Computed values

At the RPBE//rev-vdW-DF2 level, the elementary step Ir(MeNC(Me)NMe)(CO)2* → Ir(CH3NC(CH3)NCH2)(CO)2* + H* on an B-precovered (23.0 nm⁻²) Ir(111) slab (1.61 nm² cell, Me-amd: N,N'-dimethylacetamidinate) (remark: the surface itself rearranges; the layer rearranges into a lower form than its reference; the search may have missed a lower arrangement of the layer; it binds differently on the clean surface) shows a TS energy shift, covered minus clean surface, gas-referenced of 0.47 eV.

At the rev-vdW-DF2 level, the bond scission step Co(CH2CHCH2)(CO)3* → Co(CH2CHCH)(CO)3* + H* on the Co/Si-terminated (100) facet of CoSi decorated with Co adatoms at 20.5 nm⁻² (simulation cell of 1.56 nm² in the surface plane) (remark: this method missed its lab check on clean surfaces' barriers; the clean surface was searched harder than the layer; DFT didn't follow the whole path; the clean surface's value is doubtful; it binds differently on the clean surface) shows a TS energy shift, covered minus clean surface, gas-referenced of -1.75 eV.